Simulation summary

When AsNaTe$_{2}$ in C2 is calculated with r2SCAN+rVV10, the mass that the first step gives off as Te is 54.2 %. When CaGeTe$_{2}$ in R$\bar{3}$m is calculated with r2SCAN+rVV10, the mass that the first step gives off as Te is 34.7 %.